DFT results

ILi (#164), under uniaxial strain of +1% in the [1$\bar{1}$00] direction
functional: HSE06+D3
min. optical phonon freq. at Γ (imag. as negative): 44.35 cm^-1

SScSeY (#6)
functional: LDA
remark: doubtful: it includes the strain energy of another functional's geometry
energy of mixing ΔE$_{mix}$ (reference states: YScSe$_2$ and YScS$_2$, both in space group R3m): 5.636 meV per atom

AlHfPt (#194)
functional: r2SCAN
near-Fermi-level density of states (DOS, window half-width ≈ 0.2 eV): 0.738 states/eV per atom

CdMg$_2$Te$_4$Zn (#82)
functional: PET-OMAD-S (machine-learned potential)
C$_{44}$: 19.34 GPa
isotropic Poisson ratio (VRH): 0.340
polycrystalline P-wave velocity: 3.476 km s⁻¹
isotropic aggregate V$_S$: 1.710 km s⁻¹
Debye temperature from elastic constants: 179.8 K

F$_4$InMgRb (#107)
functional: LDA (VWN)
calculated E$_g$^dir: 3.149 eV

F$_6$PdZn (#148)
functional: DD-RSH-CAM
calculated E$_g$^dir: 6.652 eV

HgPb$_4$SSe$_4$ (#160)
functional: PBEsol
reciprocal of the direction-averaged inverse hole effective mass: 0.560 m0

AgAuInPd (#119), biaxial ε$_∥$ = -1.2%, (100) plane
functional: PBEsol
near-Fermi-level density of states (DOS, window half-width ≈ 0.2 eV): 0.378 states/eV per atom
mean carrier speed at the Fermi energy: 9.175 10⁵ m/s
ΔE vs. the undeformed cell: 1.140 meV per atom
average in-plane stress (σ$_{xx}$ + σ$_{yy}$)/2 (tensile > 0): -1.179 GPa

TlGaSSe (C2/m), +1.5% uniaxial strain along [100]
functional: SCAN+rVV10
atomic volume: 25 Å³ per atom

Ga$_4$SeTe$_3$ (#156), under 4.5 GPa
functional: HSE06+D3(BJ)
calculated E$_g$^dir: 1.095 eV

IrNbSi (#216)
functional: r2SCAN+SOC
average electron effective mass: 0.23 m0

BiCdCl$_6$Cs (#149)
functional: PET-OMAD-S (machine-learned potential)
C$_{44}$: 5.46 GPa
isotropic Poisson ratio (VRH): 0.341
polycrystalline P-wave velocity: 2.344 km s⁻¹
isotropic aggregate V$_S$: 1.150 km s⁻¹
Debye temperature from elastic constants: 117.4 K

Ba$_2$O$_3$Zn (#71)
functional: LDA
remark: doubtful: it includes the strain energy of another functional's geometry
formation energy: -2.3 eV/atom

CdILiSe (#160)
functional: SCAN0
calculated bandgap: 3.3 eV

As$_4$Au$_4$GeSn$_3$ (#1)
functional: LDA
remark: doubtful: it includes the strain energy of another functional's geometry
energy of mixing ΔE$_{mix}$ (reference states: AuSnAs and AuGeAs, both in space group C2): 7.012 meV per atom

Ag$_2$HgS$_2$Se$_2$Si (#42)
functional: PET-OMAD-S (machine-learned potential)
K$_0$: 58 GPa